Computed values

At the DFT-PBEsol level, t-ZrO2 (P42/nmc) doped with N and Cl at 1.56% and 1.56% of the anion positions, respectively (no external stress, supercell composition Zr32O62NCl) (remark: the same calculation in r2SCAN+rVV10 missed its lab check; the tetragonal cell has distorted in this method) shows an energy relative to the polar Pca21 phase of 35.6 meV per formula unit.

At the DFT (LDA) level, charge-compensated Al-doped tetragonal Hf0.25Zr0.75O2 (P42/nmc) with Al on 12.5% of cation sites and vacancies on 3.12% of O sites (stress-free, Zr21Hf7Al4O62 SQS supercell, one configuration) (remark: the same calculation in r2SCAN+rVV10 missed its lab check; a more distorted form of the stress-free polar phase is lower; the tetragonal cell is distorted, and is tetragonal only on average) shows an energy relative to the polar Pca21 phase of -66.0 meV per formula unit.

According to DFT-PBEsol, the P21/c monoclinic phase of HfO2 with Ba dopants on 6.25% of cation sites and Nb co-dopants on 12.5% (stress-free, Hf26Nb4Ba2O64 SQS supercell, one configuration) (remark: not checked against measurements) has an energy relative to the polar Pca21 phase of -65.9 meV per formula unit.

At the r²SCAN+rVV10 level, antipolar orthorhombic (Pbca) ZrO2 with Ca on 6.25% of the cation sites and W on 6.25% of the cation sites (stress-free, one quasi-random Zr28Ca2W2O64 cell) (remark: not checked against measurements) shows an energy relative to the polar Pca21 phase of -12.8 meV per formula unit.

At the HSE06 on r²SCAN+rVV10 geometries level, Mg/Ta-codoped Hf0.5Zr0.5O2 in the antipolar Pbca phase, 6.25 cation% Mg and 12.5 cation% Ta (stress-free, Hf13Zr13Ta4Mg2O64 SQS supercell, one configuration) (remark: not checked against measurements) shows an energy relative to the polar Pca21 phase of -4.3 meV per formula unit.

At the DFT-r2SCAN level, t-phase ZrO2 (space group P42/nmc) with 3.12 cation% Ca and 3.12 cation% W (stress-free, Zr30CaWO64 SQS supercell, one configuration) (remark: the same calculation in r2SCAN+rVV10 missed its lab check) shows an energy relative to the polar Pca21 phase of 14.0 meV per formula unit.

According to DFT (LDA), the P21/c monoclinic phase of HfO2 with Y dopants on 12.5% of cation sites and Mo co-dopants on 6.25% (stress-free, Hf26Y4Mo2O64 SQS supercell, one configuration) (remark: not checked against measurements) has an energy relative to the polar Pca21 phase of -39.3 meV per formula unit.

At the DFT (LDA) level, La/Mo-codoped Hf0.5Zr0.5O2 in the antipolar Pbca phase, 12.5 cation% La and 6.25 cation% Mo (stress-free, Hf13Zr13La4Mo2O64 SQS supercell, one configuration) (remark: not checked against measurements) shows an energy relative to the polar Pca21 phase of 2.1 meV per formula unit.

At the DFT (LDA) level, monoclinic (P21/c) Hf0.75Zr0.25O2 with Ca on 3.12% of the cation sites and compensating vacancies on 1.56% of the O sites (stress-free, one quasi-random Hf23Zr8CaO63 cell) (remark: not checked against measurements) shows an energy relative to the polar Pca21 phase of -39.8 meV per formula unit.

According to DFT (LDA), antipolar orthorhombic (Pbca) Hf0.25Zr0.75O2 with Sc on 6.25% of the cation sites and compensating vacancies on 1.56% of the O sites (stress-free, one quasi-random Zr23Hf7Sc2O63 cell) (remark: not checked against measurements) has an energy relative to the polar Pca21 phase of -11.3 meV per formula unit.

According to DFT (LDA), monoclinic (P21/c) HfO2 with Cr on 12.5% of the cation sites and compensating vacancies on 3.12% of the O sites (stress-free, one quasi-random Hf28Cr4O62 cell) (remark: not checked against measurements) has an energy relative to the polar Pca21 phase of -52.5 meV per formula unit.

At the HSE06 on r²SCAN+rVV10 geometries level, Sc/Mo-codoped ZrO2 in the antipolar Pbca phase, 12.5 cation% Sc and 6.25 cation% Mo (stress-free, Zr26Sc4Mo2O64 SQS supercell, one configuration) (remark: not checked against measurements) shows an energy relative to the polar Pca21 phase of 6.7 meV per formula unit.

At the DFT-r2SCAN level, non-polar orthorhombic (Pbcn) HfO2 with Mg on 3.12% of the cation sites, compensating vacancies on 1.56% of the O sites and uncompensated vacancies on 1.56% of the O sites (stress-free, one quasi-random Hf31MgO62 cell) (remark: not checked against measurements) shows an energy relative to the polar Pca21 phase of 45.4 meV per formula unit.

At the DFT (LDA) level, monoclinic ZrO2 of space group P21/c doped with Y at a 3.12% cation-site fraction and H at a 1.56% anion-site fraction (stress-free, Zr31YO63H SQS supercell, one configuration) (remark: not checked against measurements) shows an energy relative to the polar Pca21 phase of -36.3 meV per formula unit.

At the DFT (LDA) level, the P21/c monoclinic phase of ZrO2 with Si dopants on 6.25% of cation sites and Ce co-dopants on 6.25% (stress-free, Zr28Si2Ce2O64 SQS supercell, one configuration) (remark: not checked against measurements; the monoclinic phase is strongly distorted) shows an energy relative to the polar Pca21 phase of -39.2 meV per formula unit.

According to DFT-PBEsol, monoclinic ZrO2 of space group P21/c doped with V at a 12.5% cation-site fraction and N at a 6.25% anion-site fraction (stress-free, Zr28V4O60N4 SQS supercell, one configuration) (remark: not checked against measurements; the polar phase is strongly distorted; a more distorted form of the stress-free polar phase is lower) has an energy relative to the polar Pca21 phase of -37.5 meV per formula unit.